Calculated properties

Calculations on Nb3CN2 (C2/m, monoclinic) (uniaxial ε_[001] = +3.6%, ε_⊥ = 0) with PET-MAD-S 1.6 (machine-learned potential) yield an energy relative to the unstrained cell of 17.83 meV/atom and a uniaxial stress, positive in tension of 14.00 GPa. With PET-OMat-S (machine-learned potential), we obtain for Co3Ir2Si10 (R-3m, rhombohedral) (-0.8% isotropic strain within the (010) plane) an energy relative to the unstrained cell of 1.288 meV/atom and a mean in-plane stress, positive in tension of -1.836 GPa. With GGA-PBE, we obtain for MnFe2Ni3 (Pmma) (-1.5% uniaxial strain along [001]) (remark: doubtful) an energy relative to the unstrained cell of -0.545 meV/atom. With PET-OMat-S (machine-learned potential), we obtain for a sheet of PbSnNF (+2.4% biaxial strain in its plane) (remark: doubtful: it relaxed to a cell whose proportions differ from the given one's by over 8%) an energy relative to the unstrained cell of 6.215 meV/atom and a mean in-plane stress, positive in tension of 1.032 N/m. Calculations on InAlSb2 (P3m1, trigonal) (+0.5% isotropic strain within the (0001) plane) with GGA-PBEsol yield an energy relative to the unstrained cell of 0.507 meV/atom and a mean in-plane stress, positive in tension of 0.510 GPa. With MACE-MPA-0 (machine-learned potential), we obtain for Si3Ge3N8 (Pm, monoclinic) (-2.25% isotropic strain within the (001) plane) an energy relative to the unstrained cell of 14.87 meV/atom and a mean in-plane stress, positive in tension of -9.420 GPa. With PET-OMat-S (machine-learned potential), we obtain for C49 TiSi2 (Cmcm, orthorhombic) (-0.75% isotropic strain within the (001) plane) an energy relative to the unstrained cell of 1.166 meV/atom and a mean in-plane stress, positive in tension of -1.751 GPa. With PET-OMAD-S (machine-learned potential), we obtain for InBP2 (P-4m2, tetragonal) (+4.5% biaxial strain parallel to (001), zero out-of-plane strain) an energy relative to the unstrained cell of 43.50 meV/atom and a mean in-plane stress, positive in tension of 8.056 GPa. With GFN1-xTB (tight binding), we obtain for SnSi4Ge5 (Cm, monoclinic) (+2.4% strain applied along the [001] axis) an energy relative to the unstrained cell of 4.690 meV/atom and a uniaxial stress, positive in tension of 2.611 GPa. With MACE-MPA-0 (machine-learned potential), we obtain for L12 Fe3Ni (Pm-3m) (+1% uniaxial strain along [001]) an energy relative to the unstrained cell of 0.194 meV/atom and a uniaxial stress, positive in tension of 0.556 GPa. Calculations on K3Ta2NbO9 (P4/mmm, tetragonal) (+1% isotropic strain within the (110) plane) with MACE-MPA-0 (machine-learned potential) yield an energy relative to the unstrained cell of 2.759 meV/atom and a mean in-plane stress, positive in tension of 3.303 GPa. With PBE+D3(BJ), we obtain for PbSnP2 (R3m) (+4.5% biaxial strain in the (0001) plane) (remark: doubtful) an energy relative to the unstrained cell of 27.88 meV/atom.